MgAg2SnTe4 in I-4, -1.2% uniaxial strain along [100] by MACE-MPA-0 (machine-learned potential) => lowest optical phonon at the zone centre (negative if imaginary) 30.96 cm⁻¹
GaAl3PSb3 in Cm by PET-OMat-S (machine-learned potential) => lowest optical phonon at the zone centre (negative if imaginary) 46.86 cm⁻¹